Ir(111), with a quarter layer of O in fcc hollows (2×2), surface Ir atom (bonded to 9 Ir, and to F of the adsorbate; 1.2 Å below the adsorbate-free surface's top heavy atom; one of 2 alike) beside reacted SF4 (split into F2OS (with O from the slab, on Ir) and 2 × F (on Ir)), coverage 0.98 per nm²; RPBE ΔSCF on r2SCAN+rVV10 geometries (remark: its lab check passed, but had no case like this; other products may be lower); core-level Ir 4f7/2 binding energy (from the Fermi level, calibrated to one measured line): 60.83 eV; core-level Ir 4f7/2 binding-energy shift (relative to the substrate's own line): 0.02 eV